{"formula": "β-Ga2O3", "sg": "C2/m", "case": "Al on Ga's site next to Mg on Ga's site, charge 0, spin 1/2, on the Ga site with 6 O at a mean 2.00 Å and the Ga site with 6 O at a mean 2.00 Å, about C1 symmetry, nucleus: Ga with 4 O at 1.81 to 1.86 Å, 3.23 Å from the atom with the most spin", "xc": "r2SCAN on HSE06 geometries", "e²qQ/h for ⁶⁹Ga [MHz]": 16.9, "N↑ − N↓ in the atom's Voronoi cell [electrons]": -0.003}
{"formula": "gallium nitride (GaN)", "case": "Sn_Ga–V_Ga center, charge +1, spin 3/2, about Cs symmetry, nucleus: Ga with 4 N at 1.92 to 1.95 Å, 3.91 Å from the atom with the most spin, mean of 2 alike", "xc": "PBEsol on HSE06 geometries", "remark": "the ground state is unsure", "e²qQ/h for ⁶⁹Ga [MHz]": -13.4, "N↑ − N↓ in the atom's Voronoi cell [electrons]": -0.001}